Computed values

When Pt5Au in C2/m (at 16 GPa) is calculated with DFT-PBEsol, the mean density of states in a window of roughly ±0.2 eV centred on EF is 1.386 states/eV per atom, the VRH shear modulus G is 78.63 GPa, the Young's modulus (Voigt–Reuss–Hill average) is 219.5 GPa, the polycrystalline Poisson's ratio ν (Hill average) is 0.396, the speed of sound (longitudinal, polycrystalline) is 4.519 km/s and the polycrystalline shear wave velocity is 1.878 km/s.
When ordered Sn0.5Ge0.5Pb2 in P-3m1 (at 2 GPa) is calculated with DFT (r2SCAN), the mean atomic volume is 35.4 A^3/atom.
When GaSbAl4N2P4 in Cm is calculated with DFT-PBEsol, the softest optical mode frequency at q = 0 (negative if unstable) is 68.36 1/cm.
When V5Ga4 in I4/mmm (+1.5% biaxial strain in the (001) plane) is calculated with DFT (r2SCAN), the calculated energy band gap is 0.00 eV.
We ran DFT (LDA) on Kr in Fm-3m (at 3 GPa) and found that its mean atomic volume is 30.5 A^3/atom.
We ran hybrid DFT (HSE06) on Pt5Co6Ir in Cmmm (remark: doubtful: it includes the strain energy of another functional's geometry) and found that its E_form is -0.36 eV/atom.
When PdAg2Ba in Cmcm (+0.8% biaxial strain in the (100) plane) is calculated with DFT (r2SCAN), the mean atomic volume is 25.2 A^3/atom.
When aluminium telluride in Imm2 is calculated with hybrid DFT (HSE06), the calculated energy band gap is 1.78 eV. Experimentally, Al2Te3 (phase not stated) has a band gap of 2.5 eV.
We ran DFT (r2SCAN) on Ba2TlPCl2 in P-6m2 (-1.5% uniaxial strain along [1-100]) and found that its average lateral strain is 0.485 %.
When Sn2InAu3 in P6/mmm is calculated with hybrid DFT (HSE06), the calculated energy band gap is 0.00 eV.
When Al2MoTi3 in P4/mmm (at 8 GPa) is calculated with TM, the mean atomic volume is 15.1 A^3/atom.
When RuCe2LiO6 in C2/m is calculated with BLYP+SOC, the mean density of states in a window of roughly ±0.2 eV centred on EF is 0.583 states/eV per atom, the largest on-site spin moment is 0.854 μ_B and the maximum absolute local orbital moment is 0.072 μ_B.